{"formula": "Ru substituting for Al at the coincidence interface of Al3Sc(111) with Ru(0001)", "case": "one solute atom per 0.87 nm², matched at 3:13 surface cells, rotated by 16.1°, Ru strained by 2.7% and 2.7%", "xc": "r2SCAN meta-GGA", "remark": "not checked against measurements; an idealized interface, with no sites tried inside the Ru; the conductor would break within itself first", "bulk-to-free-surface segregation energy of a substitutional solute, bulk Al3Sc to Al3Sc fracture surface (negative ⇒ segregation favoured) [eV]": 0.43}